Simulation summary

Q: What does DFT (PBEsol) give for a (110) film of ZrAg4 (about 14 Å thick ({210} on the underlying cubic axes), with Au for the outermost Ag)?
A: The mean distance to the nearest neighbour is 2.828 Å, the height between the outermost atoms is 12.69 Å and the distance from a replaced site to the nearest atom of the rest of the film is 2.741 Å.